Compound & Space group & Functional & Result & experiment \\
\hline
monoclinic LaMnO$_4$ & P2$_1$/c & r2SCAN+U shifted to the HSE06 gap & refractive index along the b axis at 589 nm 2.16; refractive index at 589 nm nearly normal to the ab plane 2.19; RI at 589 nm (vibration direction 7° from a) 2.36 & - \\
triclinic C$_{20}$H$_{10}$ClFN$_2$O & P$\bar{1}$ & r2SCAN+rVV10 shifted to the HSE06 gap & RI at 589 nm (vibration direction 35° from a) 1.72; principal index of refraction at λ = 589 nm with vibration direction 50° from c 2.45; principal index of refraction at λ = 589 nm with vibration direction 48° from c 2.83 & - \\
orthorhombic Rb$_4$K$_3$O$_2$I$_3$ & Immm & r2SCAN+rVV10 shifted to the HSE06 gap & n$_a$(589 nm) 1.76; refractive index along the b axis at 589 nm 1.81; n$_c$(589 nm) 1.79 & - \\
orthorhombic C$_6$H$_8$BKN$_4$ & Cmc2$_1$ & r2SCAN+rVV10 shifted to the HSE06 gap & n$_a$(589 nm) 1.71; refractive index along the b axis at 589 nm 1.72; n$_c$(589 nm) 1.68 & - \\
Ba2ZnAsP & Pmmn & r2SCAN+rVV10 shifted to the HSE06 gap & n$_a$(589 nm) 3.50; refractive index along the b axis at 589 nm 3.78; n$_c$(589 nm) 3.43 & - \\
triclinic ZnIn$_2$SnCl$_6$ & P1 & r2SCAN+rVV10 shifted to the HSE06 gap & RI at 589 nm (vibration direction 27° from a) 2.16; refractive index at 589 nm for light polarized at 16° to b 2.29; principal index of refraction at λ = 589 nm with vibration direction 34° from c 2.37 & - \\
orthorhombic Ca$_2$HfO$_4$ & Pbam & r2SCAN shifted to the HSE06 gap & n$_a$(589 nm) 1.91; refractive index along the b axis at 589 nm 1.91; n$_c$(589 nm) 1.95 & - \\
monoclinic Ca$_2$MgRhO$_6$ & C2/m & r2SCAN shifted to the HSE06 gap & principal refractive index at 589 nm approximately along b* 2.93; principal index of refraction at λ = 589 nm with vibration direction 58° from c 3.06; RI at 589 nm (vibration direction 24° from a) 3.17 & - \\
Cs2MgSnS4 & I-4 & r2SCAN+rVV10 shifted to the HSE06 gap & refractive index at 589 nm (E ⊥ c) 2.17; n$_c$(589 nm) 2.06 & - \\
triclinic LiIn$_2$TiCl$_6$ & P$\bar{1}$ & r2SCAN+U shifted to the HSE06 gap & refractive index at 589 nm for light polarized at 34° to b 2.07; principal index of refraction at λ = 589 nm with vibration direction 45° from c 2.09; RI at 589 nm (vibration direction 33° from a) 2.12 & - \\
triclinic InV(BF$_4$)F$_2$ & P1 & r2SCAN+U+rVV10 shifted to the HSE06 gap & principal index of refraction at λ = 589 nm with vibration direction 21° from c 1.59; refractive index at 589 nm for light polarized at 48° to b 1.61; RI at 589 nm (vibration direction 20° from a) 1.62 & - \\
monoclinic C$_{10}$H$_{22}$Cl$_4$Cu$_2$N$_2$ & P2$_1$/c & r2SCAN+rVV10 shifted to the HSE06 gap & RI at 589 nm (vibration direction 20° from a) 1.69; refractive index along the b axis at 589 nm 1.69; principal index of refraction at λ = 589 nm with vibration direction 11° from c 1.73 & - \\
triclinic Cr$_2$Ti$_3$Sn(PO$_4$)$_6$ & P1 & r2SCAN+U shifted to the HSE06 gap & RI at 589 nm (vibration direction 34° from a) 1.71; principal index of refraction at λ = 589 nm with vibration direction 36° from c 1.81; principal index of refraction at λ = 589 nm with vibration direction 54° from c 1.83 & - \\
rhombohedral TlAg$_2$SbCl$_6$ & R$\bar{3}$ & r2SCAN shifted to the HSE06 gap + SOC & refractive index at 589 nm (E ⊥ c) 2.25; n$_c$(589 nm) 2.29 & - \\
rhombohedral Li$_2$CrTc$_3$O$_8$ & R3m & r2SCAN+U shifted to the HSE06 gap & refractive index at 589 nm (E ⊥ c) 2.87; n$_c$(589 nm) 2.37 & - \\
triclinic C$_8$H$_{20}$N$_2$O$_4$ & P$\bar{1}$ & r2SCAN+rVV10 shifted to the HSE06 gap & principal index of refraction at λ = 589 nm with vibration direction 10° from c 1.50; refractive index at 589 nm for light polarized at 50° to b 1.56; RI at 589 nm (vibration direction 37° from a) 1.64 & - \\
tetragonal MgTiMoO$_6$ & P4$_2$nm & r2SCAN shifted to the HSE06 gap & refractive index at 589 nm (E ⊥ c) 2.67; n$_c$(589 nm) 2.72 & - \\
monoclinic Ca$_2$MnAl$_2$Si$_3$O$_{12}$(OH) & P2$_1$/m & r2SCAN+U shifted to the HSE06 gap & principal index of refraction at λ = 589 nm with vibration direction 9° from c 1.72; refractive index along the b axis at 589 nm 1.72; index of refraction at 589 nm approximately perpendicular to the bc-plane 1.79 & - \\
SrRhNpO6 & P-31c & r2SCAN shifted to the HSE06 gap & refractive index at 589 nm (E ⊥ c) 3.25; n$_c$(589 nm) 2.18 & - \\
monoclinic YCoFeO$_5$ & P2$_1$/c & r2SCAN+U shifted to the HSE06 gap & refractive index along the b axis at 589 nm 2.61; RI at 589 nm (vibration direction 3° from a) 2.78; refractive index at 589 nm nearly normal to the ab plane 3.50 & - \\
monoclinic C$_6$H$_5$IO & P2$_1$/c & r2SCAN+rVV10 shifted to the HSE06 gap & refractive index along the b axis at 589 nm 1.99; RI at 589 nm (vibration direction 29° from a) 2.05; principal index of refraction at λ = 589 nm with vibration direction 39° from c 2.10 & - \\
rhombohedral Cs$_2$Si(OH)$_6$ & R$\bar{3}$ & r2SCAN shifted to the HSE06 gap & refractive index at 589 nm (E ⊥ c) 1.58; n$_c$(589 nm) 1.59 & - \\
C34H24N6O10Zn2 & P-1 & r2SCAN+rVV10 shifted to the HSE06 gap & RI at 589 nm (vibration direction 35° from a) 1.54; refractive index at 589 nm for light polarized at 47° to b 1.98; principal index of refraction at λ = 589 nm with vibration direction 20° from c 2.10 & - \\
monoclinic Rb$_2$CeNpS$_4$ & P2/m & r2SCAN+rVV10 shifted to the HSE06 gap & refractive index n for 589 nm light polarised normal to (001) 2.11; refractive index at 589 nm for light polarized at 23° to b 2.41; RI at 589 nm (vibration direction 23° from a) 2.49 & - \\
orthorhombic SrBi$_2$S$_4$ & Pnma & r2SCAN shifted to the HSE06 gap + SOC & n$_a$(589 nm) 3.79; refractive index along the b axis at 589 nm 3.90; n$_c$(589 nm) 4.17 & - \\
TlAlSe2 & I4/mcm & r2SCAN+rVV10 shifted to the HSE06 gap & refractive index at 589 nm (E ⊥ c) 3.10; n$_c$(589 nm) 3.18 & - \\
AcMoO4Br & C2/m & r2SCAN shifted to the HSE06 gap & refractive index along the b axis at 589 nm 1.88; refractive index n for 589 nm light polarised normal to (001) 1.99; n$_a$(589 nm) 2.01 & - \\
orthorhombic Hg$_2$TlF & Pmmn & r2SCAN+rVV10 shifted to the HSE06 gap & n$_a$(589 nm) 3.31; refractive index along the b axis at 589 nm 4.44; n$_c$(589 nm) 4.76 & - \\
Ba2SrTi2O7 & I4/mmm & r2SCAN shifted to the HSE06 gap & refractive index at 589 nm (E ⊥ c) 2.22; n$_c$(589 nm) 2.26 & - \\
monoclinic CuNiFe$_4$O$_8$ & C2/m & r2SCAN+U shifted to the HSE06 gap & RI at 589 nm (vibration direction 47° from a) 2.34; principal index of refraction at λ = 589 nm with vibration direction 12° from c 2.36; refractive index along the b axis at 589 nm 2.43 & - \\
monoclinic ordered K$_{1.5}$Na$_{0.5}$CeS$_3$ & C2/m & r2SCAN+rVV10 shifted to the HSE06 gap & refractive index n for 589 nm light polarised normal to (001) 2.29; refractive index along the b axis at 589 nm 2.60; n$_a$(589 nm) 2.61 & - \\
monoclinic elemental selenium & Cc & r2SCAN+rVV10 shifted to the HSE06 gap & n$_c$(589 nm) 3.57; refractive index along the b axis at 589 nm 3.93; refractive index n at 589 nm for polarisation normal to (100) 4.98 & Se (trigonal, P3121): refractive index 3 (single crystal, at 589 nm, in the basal plane); Se (trigonal, class 32, P3121): refractive index 3.573 (single crystal, at 1150 nm, along c) \\